First-principles data

the gas-phase oxidative addition MoBr4 + H2 → MoH2Br4 by PW6B95-D3(BJ)//ωB97X-D3(BJ) (remark: the same calculation in ωB97M-V missed its lab check on transition metals' reaction enthalpies) → enthalpy change from reactants to products at 298 K 142.2 kJ/mol
the gas-phase reaction ZnBr2 + H2O → ZnBr(OH) + HBr by r2SCAN-D4//PBE0-D3(BJ) (remark: not checked against measurements) → reaction enthalpy change, ΔH_rxn (298 K) 98.5 kJ/mol
gas-phase oxygen transfer Rh(acac) + N2O → RhO(acac) + N2, acac: acetylacetonate by ωB97M-V//ωB97X-D3(BJ) (remark: this method missed its lab check on transition metals' reaction enthalpies; a ground state's spin is unsure) → enthalpy change from reactants to products at 298 K -213.3 kJ/mol, Gibbs free energy of reaction at 100 °C and 1 bar -212.6 kJ/mol, Gibbs free energy of reaction at 200 °C and 1 bar -212.5 kJ/mol, Gibbs free energy of reaction at 300 °C and 1 bar -212.4 kJ/mol, Gibbs free energy of reaction at 400 °C and 1 bar -212.3 kJ/mol
gas-phase reaction BH2(NiPr2) → BH + HNiPr2 by r2SCAN-D4//PBE0-D3(BJ) (remark: not checked against measurements; the program warned about an electronic state) → reaction enthalpy change, ΔH_rxn (298 K) 520.4 kJ/mol
gas-phase reaction Nb((CH3)3CN)(N(CH3)2)3 → Nb(N(CH3)2)3 + (CH3)3CN by rev-vdW-DF2//PBE0-D3(BJ) (remark: not checked against measurements; a species has a lower, rearranged form) → molar enthalpy of reaction at 298 K 563.6 kJ/mol
the gas-phase reaction WOBr2 → WBr2 + O by rev-vdW-DF2//PBE0-D3(BJ) (remark: not checked against measurements; a ground state's spin is unsure) → molar enthalpy of reaction at 298 K 796.7 kJ/mol
protonolysis reaction SiH(CH3)3(g) + HCl(g) → SiCl(CH3)3(g) + H2(g) by PBE0-D3(BJ)//ωB97X-D3(BJ) → enthalpy change from reactants to products at 298 K -101.6 kJ/mol
the gas-phase reaction SnF4 + H2O → SnF3(OH) + HF by CCSD(T)//PBE0-D3(BJ) (remark: not checked against measurements) → reaction enthalpy change, ΔH_rxn (298 K) 11.9 kJ/mol
gas-phase reaction NbF5 → NbF4 + F by ωB97M-V//PBE0-D3(BJ) (remark: not checked against measurements) → molar enthalpy of reaction at 298 K 509.4 kJ/mol
gas-phase reaction SiH3OCH(CH3)2 → CH3CHCH2 + SiH3OH by optB88-vdW//PBE0-D3(BJ) (remark: not checked against measurements) → molar enthalpy of reaction at 298 K 60.5 kJ/mol
gas-phase reaction Ru(cyclo[CHCHCHCHN])(EtCp) + SiH(NH2)3 → RuH(cyclo[CHCHCHCHN]) + Si(NH2)3(cyclo[C(CH2CH3)CHCHCHCH]), second reactant: a molecular model of a hydride on nitride; surface modeled: silicon nitride by PW6B95-D3(BJ)//ωB97X-D3(BJ) (remark: not checked against measurements) → enthalpy change from reactants to products at 298 K 357.2 kJ/mol
gas-phase reaction Ta(NtBu)H(NEt2)2 → Ta(NtBu)(NEt2) + HNEt2 by CCSD(T)//PBE0-D3(BJ) (remark: not checked against measurements) → reaction enthalpy change, ΔH_rxn (298 K) 322.1 kJ/mol
gas-phase reaction H2O + Si(CH3)(OSiH3)3 → CH4 + Si(OH)(OSiH3)3, second reactant: a molecular model of a methyl; surface modeled: a low-k organosilicate by r2SCAN-D4//ωB97X-D3(BJ) (remark: not checked against measurements) → enthalpy change from reactants to products at 298 K -109.8 kJ/mol
the gas-phase ligand exchange TiBr4 + SiH2Cl2 → TiHBr3 + SiHBrCl2 by PBE0-D3(BJ)//ωB97X-D3(BJ) (remark: not checked against measurements) → enthalpy change from reactants to products at 298 K 89.4 kJ/mol
the gas-phase reaction TaI4 → TaI3 + I by RPBE//PBE0-D3(BJ) (remark: not checked against measurements) → molar enthalpy of reaction at 298 K 273.1 kJ/mol
the gas-phase reaction Ir(iPr-amd)(chd) + H2 → IrH(chd) + HiPr-amd, chd: 1,3-cyclohexadiene, iPr-amd: N,N'-diisopropylacetamidinato by ωB97M(2)//PBE0-D3(BJ) (remark: not checked against measurements) → reaction enthalpy change, ΔH_rxn (298 K) 173.9 kJ/mol
gas-phase reaction Si(CH3)3(OC(CH3)(CHC(CH3)(O))) → Hacac + Si(CH2)(CH3)2, Hacac: acetylacetone (enol) by RPBE//PBE0-D3(BJ) (remark: not checked against measurements) → molar enthalpy of reaction at 298 K 209.7 kJ/mol
gas-phase reaction CH3F → CH2F + H by rev-vdW-DF2//PBE0-D3(BJ) (remark: not checked against measurements) → molar enthalpy of reaction at 298 K 416.3 kJ/mol
gas-phase reaction MoOF4 + Si(OH)(OSiH3)3 → Mo(OSi(OSiH3)3)(OH)F4, second reactant: a molecular model of a lone silanol; surface modeled: silica by ωB97M-V//ωB97X-D3(BJ) (remark: not checked against measurements) → enthalpy change from reactants to products at 298 K 15.7 kJ/mol, Gibbs free energy of reaction at 100 °C and 1 bar 91.6 kJ/mol, Gibbs free energy of reaction at 200 °C and 1 bar 112.1 kJ/mol, Gibbs free energy of reaction at 300 °C and 1 bar 132.3 kJ/mol, Gibbs free energy of reaction at 400 °C and 1 bar 152.4 kJ/mol
gas-phase reaction TiCp(NMe2)3 + HF → TiCpF(NMe2)2 + HNMe2 by CCSD(T)//PBE0-D3(BJ) (remark: not checked against measurements) → reaction enthalpy change, ΔH_rxn (298 K) -95.2 kJ/mol
gas-phase reaction Se(OMe)2 + NH3 → Se(NH2)(OMe) + MeOH by ωB97M-V//PBE0-D3(BJ) (remark: not checked against measurements) → reaction enthalpy change, ΔH_rxn (298 K) -5.2 kJ/mol, ΔGr at 298 K and 1 bar -11 kJ/mol, ΔGr at 500 K and 1 bar -16 kJ/mol, ΔGr at 700 K and 1 bar -21 kJ/mol
ligand-exchange pathway from WF6 + AlH(CH3)2 to WHF5 + Al(CH3)2F in the gas phase by PW6B95-D3(BJ)//ωB97X-D3(BJ) (remark: not checked against measurements) → enthalpy change from reactants to products at 298 K -25.3 kJ/mol
gas-phase reaction Al(N(CH3)2)2Br → Al(N(CH3)2)Br + N(CH3)2 by ωB97M-V//PBE0-D3(BJ) (remark: not checked against measurements) → molar enthalpy of reaction at 298 K 385.0 kJ/mol
gas-phase reaction HfMe4 + H2O → HfMe3(OH) + CH4 by ωB97M(2)//PBE0-D3(BJ) (remark: not checked against measurements) → reaction enthalpy change, ΔH_rxn (298 K) -192.5 kJ/mol
gas-phase oxidative addition Rh(EtCp)(CO) + SiH4 → RhH(EtCp)(SiH3)(CO) by PW6B95-D3(BJ)//ωB97X-D3(BJ) (remark: the same calculation in ωB97M-V missed its lab check on transition metals' reaction enthalpies) → enthalpy change from reactants to products at 298 K -194.5 kJ/mol
gas-phase reaction Hf(NHiPr)(NMe2)3 → HfH(NMe2)3 + HN=CMe2 by CCSD(T)//PBE0-D3(BJ) (remark: not checked against measurements) → reaction enthalpy change, ΔH_rxn (298 K) 177.6 kJ/mol
the gas-phase reaction Li(NEtMe) → Li(NHMe) + C2H4 by CCSD(T)//PBE0-D3(BJ) (remark: not checked against measurements) → reaction enthalpy change, ΔH_rxn (298 K) 83.5 kJ/mol
gas-phase reaction Al(CH3CH(CH3)O)(CH3)2 + Si(O)(OSiH3)2 → Al(OSi(CH3)(OSiH3)2)(CH3CH(CH3)O)(CH3), second reactant: a molecular model of a silanone, which is an Si=O; surface modeled: silica by r2SCAN-D4//ωB97X-D3(BJ) (remark: not checked against measurements; the new group bends back onto the metal, which a surface may not allow) → enthalpy change from reactants to products at 298 K -370.8 kJ/mol
gas-phase reaction Al(CH3)3 + SiH3OH → Al(OSiH3)(CH3)2 + CH4, second reactant: a molecular model of a lone silanol, in its smallest model; surface modeled: silica by PW6B95-D3(BJ)//ωB97X-D3(BJ) (remark: not checked against measurements) → enthalpy change from reactants to products at 298 K -174.2 kJ/mol
gas-phase reaction B(NEtMe)3 → B(NHMe)(NEtMe)2 + C2H4 by ωB97M(2)//PBE0-D3(BJ) (remark: not checked against measurements) → reaction enthalpy change, ΔH_rxn (298 K) 78.6 kJ/mol
gas-phase reaction GaEt3 → GaHEt2 + C2H4 by ωB97M-V//PBE0-D3(BJ) (remark: not checked against measurements) → reaction enthalpy change, ΔH_rxn (298 K) 110.2 kJ/mol, ΔGr at 298 K and 1 bar 63 kJ/mol, ΔGr at 500 K and 1 bar 29 kJ/mol, ΔGr at 700 K and 1 bar -5 kJ/mol
gas-phase reaction CH3N(CH3)CCH → CH3NCCH + CH3 by CCSD(T)//PBE0-D3(BJ) → molar enthalpy of reaction at 298 K 280.0 kJ/mol